Computed values

Formula & Symmetry & Case & Functional & Result \\
\hline
YPd5Al2 & I4/mmm & at 10 GPa & DFT (r2SCAN) & volume 15 Å³ per atom \\
TaMnSe5 & P2_1/m, monoclinic & moments aligned ferromagnetically & vdW-DF-cx & net magnetic moment 0.5 μB per atom \\